Simulation summary

r2SCAN+rVV10 predicts that initially unpassivated ruthenium (10-10) surface with sulfur adsorbed to an areal density of 13.1 atoms/nm² (periodic surface cell, 0.92 nm² in area) (remark: a rebuilt layer, which a real surface needn't reach; from a provisional projection; r2SCAN+rVV10's magnetism here may be an artefact) has an initial mean ICOHP of intact Ru–Ru backbonds, surface Ru later bonded to 2 added S of -1.57 eV and a final-state average ICOHP of the unbroken back bonds to Ru of surface Ru atoms having 2 added S neighbours of -1.41 eV.